* C (Fd-3m), lanthanum substitutional, q = +1, defect density 1×10²⁰ cm⁻³, without phonon-carrier scattering: r²SCAN + T-matrix and Boltzmann transport (remark: this method missed its lab check on dopants that give free carriers) phonon thermal conductivity kph at 300 K for a Casimir length of 20 nm 56.9 W m⁻¹ K⁻¹, phonon thermal conductivity kph at 300 K for a Casimir length of 100 nm 137 W m⁻¹ K⁻¹, phonon thermal conductivity kph at 300 K for a Casimir length of 1000 nm 226 W m⁻¹ K⁻¹
* ZnInGaO4 (R3m), silicon incorporated on the gallium sublattice, ordered structure, charge state +1, phonon-carrier scattering neglected, directionally averaged: PBEsol (partly with r²SCAN force constants) + T-matrix and Boltzmann transport (remark: the same calculation in r2SCAN missed its lab check on dopants that give free carriers; the defect's scattering is probably a little low; the real, disordered material conducts heat much less well) lattice thermal conductivity (LTC) with 1 × 10^17 defects/cm^3 at T = 300 K 23.2 W m⁻¹ K⁻¹, κ_lat(300 K) at a defect concentration of 1×10¹⁸ cm⁻³ 23.2 W m⁻¹ K⁻¹, κph (T = 300 K, n_def = 1 × 10¹⁹ cm⁻³) 23.1 W m⁻¹ K⁻¹, κ_latt(300 K) at a defect concentration of 1×10²⁰ cm⁻³ 22.0 W m⁻¹ K⁻¹, κph (T = 300 K, n_def = 1 × 10²¹ cm⁻³) 17.1 W m⁻¹ K⁻¹